Computed values

Formula & Symmetry & Case & Functional & Remark & Result \\
\hline
rhombohedral Bi & R$\bar{3}$m & -0.8% biaxial strain in the (11-20) plane & mBEEF & - & average DOS within approximately ±0.2 eV of the Fermi level 0.076 states/eV per atom; strain energy E$_{s}$ 0.933 meV per atom; average in-plane stress (σ$_{xx}$ + σ$_{yy}$)/2 (tensile > 0) -0.495 GPa \\
AgSb2Sn & P4mm & - & HSE06 & - & average DOS within approximately ±0.2 eV of the Fermi level 0.463 states/eV per atom; mean Fermi velocity ⟨v$_{F}$⟩ 10.15 10⁵ m/s \\
WAu$_{3}$ & Pmmm & on the lattice of WPt3 & SCAN & - & average DOS within approximately ±0.2 eV of the Fermi level 0.494 states/eV per atom; mean Fermi velocity ⟨v$_{F}$⟩ 4.871 10⁵ m/s \\
Zr$_{2}$WN$_{3}$ & Immm & - & AM05 & - & average DOS within approximately ±0.2 eV of the Fermi level 0.391 states/eV per atom \\
V$_{8}$N & Fm$\bar{3}$m & - & HSE06 & - & average DOS within approximately ±0.2 eV of the Fermi level 0.978 states/eV per atom \\
HfRh$_{2}$Cu & Fm$\bar{3}$m & - & r2SCAN-L & - & average DOS within approximately ±0.2 eV of the Fermi level 0.792 states/eV per atom; mean Fermi velocity ⟨v$_{F}$⟩ 3.122 10⁵ m/s \\
Mo$_{2}$Ag$_{2}$Cu & I4mm & +2.4% uniaxial strain along [001], other dimensions held & vdW-DF-cx & - & average DOS within approximately ±0.2 eV of the Fermi level 0.715 states/eV per atom; strain energy E$_{s}$ 6.365 meV per atom; longitudinal stress in uniaxial tension (+) or compression (−) 5.001 GPa \\
Sc2HgIn & Fm-3m & - & BEEF-vdW & - & average DOS within approximately ±0.2 eV of the Fermi level 1.025 states/eV per atom; mean Fermi velocity ⟨v$_{F}$⟩ 2.261 10⁵ m/s \\
CuAl$_{7}$ & P4/mmm & - & LDA+SOC & doubtful & average DOS within approximately ±0.2 eV of the Fermi level 0.361 states/eV per atom \\
Sn2SSeTe2 & P3m1, no. 156 & - & BEEF-vdW & doubtful: it relaxed to a cell whose proportions differ from the given one's by over 8% & average DOS within approximately ±0.2 eV of the Fermi level 0.331 states/eV per atom \\
LuScZnIn & I4/mmm & -1.5% biaxial strain in the (110) plane & r2SCAN & - & average DOS within approximately ±0.2 eV of the Fermi level 0.618 states/eV per atom; strain energy E$_{s}$ 2.580 meV per atom; average in-plane stress (σ$_{xx}$ + σ$_{yy}$)/2 (tensile > 0) -1.350 GPa \\
IrRu$_{2}$ & I4/mmm & - & LDA & - & average DOS within approximately ±0.2 eV of the Fermi level 0.955 states/eV per atom; mean Fermi velocity ⟨v$_{F}$⟩ 5.774 10⁵ m/s \\
LuMnNO & P4/mmm & - & vdW-DF2 & not the ground state & average DOS within approximately ±0.2 eV of the Fermi level 0.221 states/eV per atom; mean Fermi velocity ⟨v$_{F}$⟩ 4.480 10⁵ m/s; spin polarisation near the Fermi level -0.03 %; largest local magnetic moment (spin contribution) 4.276 μ_B \\
Y$_{3}$Zn$_{2}$Si & P4/mmm & on the lattice of Y3Zn2Ga & rev-vdW-DF2 & - & average DOS within approximately ±0.2 eV of the Fermi level 0.694 states/eV per atom \\
Nb2AuC & P63/mmc & - & r2SCAN & - & average DOS within approximately ±0.2 eV of the Fermi level 0.514 states/eV per atom \\
Mg2Pt & C2/c & - & HISS & - & average DOS within approximately ±0.2 eV of the Fermi level 0.235 states/eV per atom \\
LuTi2InC & P4/mmm & - & LDA & - & average DOS within approximately ±0.2 eV of the Fermi level 0.717 states/eV per atom \\
Sb$_{3}$AlN$_{3}$P & P3m1 & on the lattice of In3AlN3P & LDA & - & average DOS within approximately ±0.2 eV of the Fermi level 0.361 states/eV per atom \\
VPt & Pm$\bar{3}$m & on the lattice of VRu & PBEsol & doubtful & average DOS within approximately ±0.2 eV of the Fermi level 1.697 states/eV per atom; mean Fermi velocity ⟨v$_{F}$⟩ 3.472 10⁵ m/s; spin polarisation near the Fermi level 20.19 % \\
MgZrIrMn & F$\bar{4}$3m & - & HISS & - & average DOS within approximately ±0.2 eV of the Fermi level 0.223 states/eV per atom; spin polarisation near the Fermi level 100 %; arithmetic mean of the Voigt and Reuss shear moduli 65.29 GPa; Hill Young's modulus E$_{H}$ 168.8 GPa; elastic tensor component C$_{11}$ 182.3 GPa; elastic tensor component C$_{12}$ 112.2 GPa \\
MgLaCoAl$_{2}$ & P4/mmm & - & r2SCAN & - & average DOS within approximately ±0.2 eV of the Fermi level 0.284 states/eV per atom \\
VZn & P2$_{1}$/m & on the lattice of VCu & LDA & - & average DOS within approximately ±0.2 eV of the Fermi level 0.825 states/eV per atom \\
PdNi$_{2}$Ga & P4/mmm & +1.6% biaxial strain in the (110) plane, other dimensions held & HSEsol & - & average DOS within approximately ±0.2 eV of the Fermi level 0.247 states/eV per atom; spin polarisation near the Fermi level -1.13 %; largest local magnetic moment (spin contribution) 0.752 μ_B; strain energy E$_{s}$ 7.266 meV per atom; average in-plane stress (σ$_{xx}$ + σ$_{yy}$)/2 (tensile > 0) 6.040 GPa \\
La2Ru4ZnSi3 & P-4m2 & - & r2SCAN & - & average DOS within approximately ±0.2 eV of the Fermi level 0.421 states/eV per atom \\
LaPt$_{2}$GaGe & I4mm & - & WC & - & average DOS within approximately ±0.2 eV of the Fermi level 0.729 states/eV per atom \\
LaAuSeTe & R$\bar{3}$m & - & r2SCAN & - & average DOS within approximately ±0.2 eV of the Fermi level 0.027 states/eV per atom \\
Au$_{2}$Pt & Immm & - & PBEsol & - & average DOS within approximately ±0.2 eV of the Fermi level 0.407 states/eV per atom; mean Fermi velocity ⟨v$_{F}$⟩ 7.817 10⁵ m/s; Drude ħω_p (rms average over x, y and z) 6.759 eV; (ρλ)_avg over directions 9.550 10⁻¹⁶ Ω m² \\
HfZr$_{3}$CN$_{3}$ & Pm$\bar{3}$m & - & HSEsol & - & average DOS within approximately ±0.2 eV of the Fermi level 0.223 states/eV per atom \\
BaZn$_{3}$In & I4mm & - & HSE06 & - & average DOS within approximately ±0.2 eV of the Fermi level 0.492 states/eV per atom \\
Hf$_{4}$RhPd & P4/mmm & - & HSE06 & - & average DOS within approximately ±0.2 eV of the Fermi level 0.560 states/eV per atom \\
MnGa & P2$_{1}$3 & - & optB86b-vdW & - & average DOS within approximately ±0.2 eV of the Fermi level 0.898 states/eV per atom; spin polarisation near the Fermi level -31.36 %; largest local magnetic moment (spin contribution) 2.794 μ_B \\
NbInSn & Cmcm & - & r2SCAN+SOC & - & average DOS within approximately ±0.2 eV of the Fermi level 0.332 states/eV per atom \\